Compound & Symmetry & System & Functional & Remark & Result \\
\hline
hydroxyl-terminated wurtzite ZnO(0001) with bridging OH at a surface density of 5.6 nm⁻² & - & N atom (bonded to 3 H, and to Zn of the surface; donating 2 H bonds to O) of intact adsorbed NH3, coverage 0.92 per nm² & HSE06 ΔSCF on r2SCAN+rVV10 geometries & the slab has an unscreened polarization field; the slab's own field lowers the top's lines by roughly 0.2 eV against the substrate's; a bond of the surface opens & N 1s binding energy (referenced to the vacuum level of the adsorbate-free surface, calibrated to one measured line) 402.72 eV \\
NbAl3 & I4/mmm & calcium diffusion by exchange with a vacancy, on Al's site, paired with a vacancy of Al & PBEsol on r2SCAN geometries & not checked against measurements & solute–vacancy binding energy (positive = attractive) 0.05 eV \\
gaseous Ga(CH2SiMe3)Cl2 & - & name: dichloro(trimethylsilylmethyl)gallium & binary-encounter-Bethe (BEB) theory on G0W0 levels//ωB97X-D3(BJ) & not checked against measurements & total cross section for ionization by electron impact at 100 eV 24.1 Å²; total cross section for ionization by electron impact at 200 eV 18.9 Å²; total cross section for ionization by electron impact at 500 eV 11.2 Å²; total cross section for ionization by electron impact at 1000 eV 6.82 Å² \\
hafnon (HfSiO4) & - & titanium atom occupying a hafnium lattice site (Ti_Hf), charge -1, spin 1/2, about D2d symmetry, nucleus: O with 1 Si at 1.61 Å, 1 Hf at 2.08 Å and 1 Ti at 2.27 Å, 2.27 Å from the atom with the most spin, mean of 4 alike & PBEsol on HSE06 geometries & - & ¹⁷O isotropic hyperfine coupling constant 1.97 MHz; ¹⁷O anisotropic hfi parameter (A∥ − a)/2 -0.49 MHz; CQ(¹⁷O) -2.57 MHz; Voronoi spin population of the atom -0.002 electrons \\
amorphous oxide of In and Ga in the atomic ratio 1:5 & - & hydroxyl's O at an O vacancy holding two H (charge +2) & HSE06 on r2SCAN geometries & such values missed their lab check; a learned potential made the glass; some sites include a lasting rearrangement of the glass & mean absolute nuclear quadrupole coupling constant C_Q of oxygen-17 across 9 sites 5.99 MHz; minimum magnitude of the ¹⁷O quadrupolar coupling constant C_Q over 9 sites 4.04 MHz; maximum absolute nuclear quadrupole coupling constant C_Q of oxygen-17 among 9 sites 7.43 MHz; SD (1σ) of abs(C_Q) for ¹⁷O over 9 sites 1.13 MHz \\
diamond(111), with one H on each top C atom, after replacing 9.1 H per nm² by F & - & 0.88 nm² cell & HSE06//r2SCAN+rVV10 & r2SCAN+rVV10 missed its lab check on level shifts & E_VBM − E_vac for the upper half of the slab -6.94 eV \\
Ir & Fm-3m & step along [1-12] on the (110) surface, unreconstructed, one layer high, from the vicinal (11 9 -1) surface with terraces 11.1 Å wide & r2SCAN+rVV10 on rescaled PBEsol geometries & this method missed its lab check; not converged with the slab's thickness or the k-mesh & energy to form one repeat length of step edge 244 meV; E_step per unit length 51.7 meV/Å \\
zincblende Al0.75Sc0.25N with 2.08% of the cations replaced by Ca and 2.08% of the anions by O & - & stress-free, one quasi-random Al35Sc12CaN47O cell & LDA & not checked against measurements & lattice parameter a 4.472 Å \\